{"formula": "O1 Sc4 Zr1", "sg": "#15", "xc": "r²SCAN", "theoretical band-gap energy [eV]": 0.00}
{"formula": "CaFe2O4-type calcium gallate", "xc": "HSE", "theoretical band-gap energy [eV]": 5.04}
{"formula": "Bi8 Ca8 Cl48 Cu1 K7", "sg": "#1", "xc": "HSEsol", "theoretical band-gap energy [eV]": 4.11}
{"formula": "SrSbS2F", "sg": "P4/nmm", "xc": "HSE06+D3", "theoretical band-gap energy [eV]": 0.38}
{"formula": "rock-salt gallium nitride", "sg": "#225", "expt.": "GaN (adamantine): band gap = 3.4 eV (300 K)", "xc": "r2SCANh", "theoretical band-gap energy [eV]": 1.95}
{"formula": "Na2 O8 Se2 Sn1", "sg": "#166", "xc": "HSE", "theoretical band-gap energy [eV]": 3.98}
{"formula": "CuCrP2Se6 (copper chromium selenophosphate)", "sg": "#15", "xc": "HSE", "theoretical band-gap energy [eV]": 1.57}
{"formula": "As1 Nb3 Te3", "sg": "#176", "xc": "r2SCAN+rVV10", "theoretical band-gap energy [eV]": 0.00}